{"formula": "tungsten molybdenum nitride WMo₂N₃", "sg": "C2/m", "case": "C2/m-ordered, unlike-pair fraction 33%", "xc": "r²SCAN", "volume [Å³ per atom]": 10}
{"formula": "ordered Al₀.₂₅In₀.₅Ga₀.₂₅As", "sg": "P-42m", "case": "[001] axis strained uniaxially by +1.6%", "xc": "SevenNet-l3i5 (machine-learned potential)", "volume [Å³ per atom]": 27}
{"formula": "AuCu3-type YSn₃", "sg": "Pm-3m", "case": "[111] axis strained uniaxially by -1.2%", "xc": "PBEsol", "volume [Å³ per atom]": 25}
{"formula": "hafnium nitride Hf₂N", "sg": "P4₂/mnm", "case": "+1% equibiaxial strain in (001)", "xc": "PBEsol", "volume [Å³ per atom]": 15}